Calculations on the reaction O-H* + Cu(hfac)2 → O-Cu(hfac)* + Hhfac (Cu(hfac)2 = bis(hexafluoroacetylacetonato)copper) at a full inhibitor layer of (dimethylamino)trimethylsilane (bound by SiMe3(NMe2) + H* → SiC3H9* + C2H7N; 0.7 per nm²) on methylated amorphous SiO2 as a model for SiOCH, with 2.8 Si–CH3 nm⁻² and 1.4 OH nm⁻² (in-plane cell area 1.45 nm²) with optB88-vdW//r2SCAN+rVV10 (remark: not checked against measurements; one patch of a glass that a learned potential made; the slab may have a lower form) yield a ΔE_r for non-interacting reactants going to non-interacting products of 0.96 eV. With optB88-vdW//r2SCAN+rVV10, we obtain for the reaction Ru(tmm)(CO)3 → RuC7H6O3* (in which the surface's O-H bond parts; Ru(tmm)(CO)3 = tricarbonyl(trimethylenemethane)ruthenium) at a full inhibitor layer of aniline (bound by aniline + OH* → C6H6N* + H2O; 3.3 per nm²) on hydroxylated hexagonal La2O3(0001), with 10.0 OH per nm² (1.20 nm² cell) (remark: not checked against measurements; includes a rearrangement of the surface; other bonds change too; the inhibitors move aside, over an unknown barrier; the slab has a lower form; the surface has many forms, and lower ones may exist) a ΔE, separated reactants → adsorbed products of -0.67 eV. Calculations on the reaction [C5H9O2]* + HfCl4 → Cl* + [C5H9O2]HfCl3* at a full inhibitor layer of pivalic acid (bound by tBuCOOH + OH* → C5H9O2* + H2O; 3.3 per nm²) on a-HfO2 with an OH site density of 6.7 sites/nm² (in-plane cell area 1.19 nm²) with r2SCAN+rVV10 (remark: not checked against measurements; one patch of a glass that a learned potential made) yield a ΔE, separated reactants → adsorbed products of -1.53 eV. Calculations on the reaction MoF6 → MoF5* + F* at a full inhibitor layer of ethanol (bound by EtOH → C2H5O* + ½ H2; 6.7 per nm²), less one molecule per cell, on clean W(110) surface (in-plane cell area 1.48 nm²) with r2SCAN+rVV10 (remark: not checked against measurements; the inhibitors move aside, over an unknown barrier; the reference layer relaxed to a lower form) yield a ΔE, separated reactants → adsorbed products of -3.00 eV. With rev-vdW-DF2//r2SCAN+rVV10, we obtain for the reaction C5H9O2* → C4H9* + CO2 at a full inhibitor layer of pivalic acid (bound by tBuCOOH → C5H9O2* + ½ H2; 3.9 per nm²) on TiN(100) (clean surface) (in-plane cell area 1.78 nm²) (remark: r2SCAN+rVV10 missed its lab check on layers' densities and losses; the path was followed in a higher electronic state) an E_rxn, adsorbed final state of 2.41 eV and a by-product desorption energy of 0.16 eV. With r2SCAN+rVV10, we obtain for the reaction N-H* + Mn(iPr-amd)2 → N-Mn(iPr-amd)* + HiPr-amd (Mn(iPr-amd)2 = bis(N,N'-diisopropylacetamidinato)manganese) on amorphous Si3N4 with 4.3 NH2 and 4.3 NH per nm² (2.33 nm² cell) (remark: not checked against measurements; its edge-sharing tetrahedra may be unusually reactive; one patch of a glass that a learned potential made; the slab has a lower form) a ΔE, separated reactants → adsorbed products of -1.33 eV, a ΔE_r for non-interacting reactants going to non-interacting products of -0.03 eV, an energy of the separated products relative to the separated reactants, with surface annealing of -0.14 eV and a by-product desorption energy of 1.30 eV. Calculations on the reaction Hf(NMe2)4 → C8H23HfN4* + H* (by C-H scission; Hf(NMe2)4 = tetrakis(dimethylamido)hafnium) at a full inhibitor layer of butanethiol (bound by BuSH → C4H9S* + ½ H2; 5.9 per nm²), less one molecule per cell, on clean Cu(100) surface (in-plane cell area 1.01 nm²) with optB88-vdW//r2SCAN+rVV10 (remark: not checked against measurements; a product has no bond to the surface, and might desorb; the reference layer relaxed to a lower form) yield a ΔE, separated reactants → adsorbed products of 0.49 eV. With rev-vdW-DF2//r2SCAN+rVV10, we obtain for the reaction O-H* + MoCl5 → O-MoCl4* + HCl at a full inhibitor layer of (dimethylamino)trimethylsilane (bound by SiMe3(NMe2) + H* → SiC3H9* + C2H7N; 2.7 per nm²), less one molecule per cell, on amorphous MoO3 with 4.1 OH per nm² (a model of molybdenum's native oxide) (1.46 nm² cell) (remark: not checked against measurements; one patch of a glass that a learned potential made) a ΔE_r for non-interacting reactants going to non-interacting products of 0.09 eV.